DFT results

We ran rVV10 on Ge2Bi2S5 (space group R3m) and found that its C$_{44}$ is 11.00 GPa and its Poisson's ratio (Voigt–Reuss–Hill average) is 0.319.
We ran SevenNet-0 (machine-learned potential) on K$_3$H$_2$Br (space group #164) and found that its C$_{44}$ is 11.58 GPa, its Poisson's ratio (Voigt–Reuss–Hill average) is 0.233, its longitudinal sound speed in the polycrystalline material is 3.763 km s⁻¹, its polycrystalline shear wave velocity is 2.221 km s⁻¹ and its Debye temperature Θ$_D$ from the average sound velocity is 241.1 K.
When MoTaAlC (space group #187) is calculated with MACE-MPA-0 (machine-learned potential), the C$_{44}$ is 110.8 GPa, the Poisson's ratio (Voigt–Reuss–Hill average) is 0.274, the longitudinal sound speed in the polycrystalline material is 5.775 km s⁻¹, the polycrystalline shear wave velocity is 3.223 km s⁻¹ and the Debye temperature Θ$_D$ from the average sound velocity is 445.0 K.
We ran PET-OMAD-S (machine-learned potential) on CdZn6O7 (space group R3m) and found that its C$_{44}$ is 27.49 GPa, its Poisson's ratio (Voigt–Reuss–Hill average) is 0.384, its longitudinal sound speed in the polycrystalline material is 5.513 km s⁻¹, its polycrystalline shear wave velocity is 2.396 km s⁻¹ and its Debye temperature Θ$_D$ from the average sound velocity is 348.8 K.